rev-vdW-DF2 run on dissociation of adsorbed H2O2 into 2 adsorbed OH on Rh(111) with 6.0 preadsorbed CH3C per nm², cell cross-section 1.01 nm^2 (remark: this method missed its lab check on clean surfaces' barriers; any barrier to entering the layer is left out) finished: apparent activation energy relative to the gas-phase reactant = -0.57 eV
r²SCAN+rVV10//rev-vdW-DF2 run on the reaction MoCl4* → MoCl3* + Cl* on Mo(110) precovered with 10.7 H per nm², 1.12 nm² cell (remark: the same calculation in rev-vdW-DF2 missed its lab check on clean surfaces' barriers) finished: apparent activation energy relative to the gas-phase reactant = -4.22 eV, ΔE_a,app (covered − clean), with gas-phase reference states = 1.51 eV
RPBE//rev-vdW-DF2 run on decomposition of adsorbed Si(CH3)3(OC(CH3)(CHC(CH3)(O))) to adsorbed acetylacetonate and adsorbed Si(CH3)3 on Ru(0001), acac: acetylacetonate finished: apparent activation energy relative to the gas-phase reactant = 1.51 eV
RPBE//rev-vdW-DF2 run on the reaction SiBr3Cl* → SiBr2Cl* + Br* on Si-terminated C54-TiSi2(111) finished: apparent activation energy relative to the gas-phase reactant = 0.89 eV
RPBE//rev-vdW-DF2 run on reaction H2* → 2 H* on Si-terminated tetragonal MoSi2(112) precovered with 16.9 Si per nm², cell cross-section 1.24 nm^2 (remark: the layer has a lower arrangement that the search missed; the surface itself rearranges; counts from the reactant's rearranged layer) finished: apparent activation energy relative to the gas-phase reactant = 0.81 eV, ΔE_a,app (covered − clean), with gas-phase reference states = 0.00 eV
optB88-vdW//rev-vdW-DF2 run on reaction IrCp(CO)2* → Ir(CO)2* + (Cp)* on Ir(211) (remark: the same calculation in rev-vdW-DF2 missed its lab check; the barrier may be too low, as DFT didn't follow the whole path; it probably has a faster way to split; an earlier saddle may be higher; the top lies below the separated reactants or products) finished: apparent activation energy relative to the gas-phase reactant = -4.76 eV
rev-vdW-DF2 run on SiH3OC(CH3)(CHC(CH3)(O))* → acac* + SiH3* on Ni/Si-terminated NiSi(111), acac: acetylacetonate (remark: this method missed its lab check) finished: apparent activation energy relative to the gas-phase reactant = -1.81 eV
RPBE//rev-vdW-DF2 run on reaction Al(iPr-amd)(C2H5)2* → Al(C2H5)2* + iPr-amd* on Al-terminated θ-CuAl2(001), iPr-amd: N,N'-diisopropylacetamidinate (remark: the saddle has no imaginary mode on a rigid slab; DFT didn't follow the whole path) finished: apparent activation energy relative to the gas-phase reactant = 2.26 eV
rev-vdW-DF2 run on the reaction Al(C2H5)3* → Al(C2H5)2* + C2H5* on Al/Sc-terminated Al3Sc(111) precovered with 16.4 Al per nm², 1.16 nm² cell (remark: this method missed its lab check on clean surfaces' barriers) finished: apparent activation energy relative to the gas-phase reactant = -1.20 eV, ΔE_a,app (covered − clean), with gas-phase reference states = 0.05 eV